amorphous phase of Al2O3, reaction Al-O + HF → Al-F + H-O of one molecule with one Al-O bond, reactant geometry, molecule beside one Al–O bond (1.88 Å) picked for low saddle-point energy, attacked Al bound to 5 O, leaving O shared by 3 Al, angles of 94° and 131° with this bond by r²SCAN+rVV10 (remark: a learned potential made the glass; other bonds change too) → QTAIM charge of the attacked Al center 2.51 e, q_Bader(leaving O) -1.63 e, Bader charge of the fluorine from the molecule -0.83 e, transferred-H Bader charge 0.72 e
free monolayer of MoSe2 by HSE06//r²SCAN+rVV10 (remark: a thin slab's edges, which may be those of its other face) → valence band maximum relative to vacuum -5.73 eV, CBM vs. vacuum -3.82 eV
reaction AlH2(OH)(g) + e⁻ → AlH2(g) + OH⁻(g) by CCSD(T)//ωB97X-D3(BJ) (remark: not checked against measurements) → thermochemical onset at 0 K 3.80 eV
wz-Al0.67Sc0.33N with a cation-site Y concentration of 8.33%, 0% biaxially strained (0001) film, disorder represented by a single Al28Sc16Y4N48 SQS, concerted polarization flip through the flat-layered hexagonal structure by DFT (PBEsol) → switched charge density along c divided by two (P_s) 98.9 μC/cm2
amorphous InGaZnO4 generated with a cooling rate of 270 K/ps, O atom (bonded to 1 In, 1 Ga and 2 Zn; 3.85 Å from the defect) at interstitial H (charge -1; as H on metal; nearest metals Ga at 1.8 Å, Zn at 1.8 Å, Zn at 2.0 Å, Ga at 2.7 Å and In at 3.5 Å) by DFT (r2SCAN) (remark: such values missed their lab check; a learned potential made the glass; usually not the lowest form at this charge) → ¹⁷O QCC (C_Q) -1.80 MHz, η (EFG) 0.57
RhO(hfac)/Rh(111), hfac: hexafluoroacetylacetonate by rev-vdW-DF2 → net Bader charge of the adsorbate -1.03 e, Δφ on adsorption at 1.57 nm² per adsorbate 0.22 eV, highest-frequency harmonic mode of the adsorbate 3009 cm-1
heterobilayer of InSe stacked on polar α-In2Se3, 1×1/1×1 stack, matching strain applied to the polar layer, its polarization P switched away → toward InSe by HSE06 on r²SCAN+rVV10 geometries (remark: not checked against measurements) → change in the atom-averaged electrostatic potential difference V(InSe) − V(polar layer) 1.346 V
Ti replacing Hf in the TiN(001)/m-HfO2(010)/TiN(001) stack with 3.7 additional O per square nanometre, distance to the outermost electrode plane 3.2 Å, interface 1, in HfO2 (monoclinic), coordination 6 O, sheet density 9.4×10¹³ cm⁻² by DFT (PBEsol) (remark: one site in one model; only its sign was checked against measurements) → electron injection barrier shift (positive = EWF increase) 0.02 eV
gas-phase reaction GaH2(OSiMe3) → GaH2 + OSiMe3 by CCSD(T)//PBE0-D3(BJ) (remark: not checked against measurements) → bond dissociation enthalpy at 298 K 476.7 kJ/mol
WF6 adsorbed on fluorinated bixbyite In2O3(111), with 3.4 bridging F per nm², coverage 0.56 per nm², reacted: split into WF5 (on In and O) and F (on In), 1 W-F bond opened by rev-vdW-DF2//r²SCAN+rVV10 (remark: not checked against measurements; other products may be lower) → energy of reactive adsorption from the gas phase, negative for exothermic adsorption -1.51 eV
Br atom loss from gaseous BOBr to form BO by ωB97M-V//ωB97X-D3(BJ) (remark: not checked against measurements) → BDE at 0 K 4.42 eV
B1 MgO, P at the O position, charge-neutral paramagnetic centers with 1 unpaired electron, N_def = 1×10^20 cm^-3 by PBEsol (partly with r²SCAN force constants) + T-matrix and Boltzmann transport (remark: the same calculation in r2SCAN missed its lab check; leaves out scattering by the defect's spin or reorientation; the change in the bonds probably reaches beyond the atoms calculated; sensitive to a small gap between the defect's levels) → avg. phonon-defect scattering rate (ΔIFC only, f = 2 THz) 3.9 ns⁻¹, avg. phonon-defect scattering rate (ΔIFC only, f = 3 THz) 32 ns⁻¹, avg. phonon-defect scattering rate (ΔIFC only, f = 4 THz) 160 ns⁻¹, avg. phonon-defect scattering rate (ΔIFC only, f = 6 THz) 330 ns⁻¹, avg. phonon-defect scattering rate (ΔIFC only, f = 8 THz) 210 ns⁻¹, avg. phonon-defect scattering rate (ΔIFC only, f = 12 THz) 250 ns⁻¹
beta-Si3N4 (0001) surface, 6.0 NH2/nm² + 6.0 NH/nm², reaction N-H* + MoCl5 → N-MoCl4* + HCl (first ligand exchange), 1.50 nm² supercell by RPBE//r²SCAN+rVV10 (remark: not checked against measurements; other bonds change too) → reaction energy with both reactants and products at infinite separation -0.77 eV
3-atom Au nanocluster on the clean (10-10) face of wurtzite-type ZnO, unreacted with the surface by rev-vdW-DF2 (remark: the same calculation in r2SCAN+rVV10 missed its lab check; the flat form isn't level) → energy of the heaped or upright form less the flat-lying form 0.15 eV
F⁻-assisted hydrolysis of the Si–Si bond in the silicon cluster model Si(OH)3-SiH3 in aqueous solution, 3 additional explicit water molecules, 1 M etchant, associative mechanism by PBE0-D3(BJ)/SMD//B3LYP-D4 (remark: this method missed its lab check) → ΔG‡(25 °C, largest rise from reactants or any earlier minimum) 71.7 kJ/mol, lg(k/s⁻¹) per bond from Eyring theory at 25 °C and c(etchant) = 1 mol/L 0.2
aqueous cleavage of the Si-O bond of Si(CH3)3-OSiH3 (a cluster model of a low-k organosilicate) by water (helped by acetic acid), 3 more waters included explicitly, 1 mol dm⁻³ etchant, proceeds directly with no adduct by PBE0-D3(BJ)/SMD//B3LYP-D4 (remark: this method missed its lab check) → reactant-complex free energy at 25 °C, referenced to the free reactants 21.4 kJ/mol, Gibbs energy of the transition state relative to the separated reactants (Si-O forms, Si-O breaks and H transfer, 25 °C) 104.4 kJ/mol, free energy of the product complex with respect to the isolated reactants at 25 °C 31.0 kJ/mol